Computed values

β-Si3N4(0001) covered with NH2 (6.0 nm⁻²) and NH (6.0 nm⁻²), band of the symmetric C-H stretch of CH3 bonded to N (mixed with the C-H stretch of CH3 bonded to N; 2 modes per cell) at the reacting site after the step N-H* + Mo(NtBu)2(NMe2)2 → N-Mo(NtBu)2(NMe2)* + HNMe2, 1.5 nm² per periodic cell
functional: r2SCAN+rVV10
remark: such values missed their lab check in r2SCAN+rVV10; the product may have lower forms
intensity-weighted centroid of the harmonic frequencies: 2931 cm⁻¹
fundamental frequency in the Morse oscillator model: 2792 cm⁻¹
harmonic frequency with H replaced by D: 2109 cm⁻¹

a-SiO2 with 4.1 surface OH sites per nm², gain peak (mostly the bend of OH bonded to Si) in the infrared difference spectrum (after less before, reacting groups only, field normal to the surface, 20 cm-1 line width) of the step O-H* + Si(nPr)(OMe)3 → O-Si(OMe)3* + C3H8, 1.5 nm² per periodic cell
functional: r2SCAN+rVV10
remark: such values missed their lab check in r2SCAN+rVV10; one small patch, and a learned potential made the glass; the product may have lower forms
harmonic frequency ω: 1196 cm⁻¹

pristine α-Al2O3(0001), band of the torsion of CH3 bonded to Si (mixed with the motion of the slab's own bonds; the higher in wavenumber of 2 such; one mode per cell) at the reacting site after the step SiMe3Cl → SiMe3* + Cl*, 1.4 nm² per periodic cell
functional: rev-vdW-DF2
remark: such values missed their lab check in r2SCAN+rVV10; other bonds also changed, which the equation doesn't show; the product may have lower forms; less sure, as it couples to atoms that were held
harmonic frequency ω: 388 cm⁻¹